When the 180-degree domain wall lying in the (110) plane of tetragonal PbTiO3 (with a and b clamped to SrTiO3) is calculated with r²SCAN+rVV10 (remark: this method missed its lab check), the domain wall thickness 2ξ from a hyperbolic tangent fit is 2.9 Å.

When the 180-degree domain wall lying in the (110) plane of tetragonal KNbO3 (at -1% biaxial strain perpendicular to the polar axis) is calculated with r²SCAN+rVV10 (remark: this method missed its lab check), the domain wall thickness 2ξ from a hyperbolic tangent fit is 3.0 Å.

We ran r²SCAN+rVV10 on the 180° DW parallel to (10-10) in R3c LiTaO3 (the X wall) and found that its domain wall thickness 2ξ from a hyperbolic tangent fit is 2.1 Å.

When the 180-degree domain wall lying in the (100) plane of tetragonal BaTiO3 (at -2.5% biaxial strain perpendicular to the polar axis) is calculated with DFT-PBEsol (remark: the same calculation in r2SCAN+rVV10 missed its lab check), the domain wall thickness 2ξ from a hyperbolic tangent fit is 2.2 Å.